DFT results

With DFT-r2SCAN, we obtain for vacancy-mediated migration of Pt in intermetallic Mo3Al (Pm-3n, no. 223) (on Mo's site, paired with a vacancy of Mo) (remark: not checked against measurements) a binding energy of the solute–vacancy pair (positive values mean binding) of 0.99 eV. With PBEsol on r2SCAN geometries, we obtain for vacancy-mediated migration of Zr in titanium disilicide (Cmcm, no. 63) (on Ti's site, paired with a vacancy of Ti, axes a < c < b) (remark: not checked against measurements) a binding energy of the solute–vacancy pair (positive values mean binding) of 0.06 eV.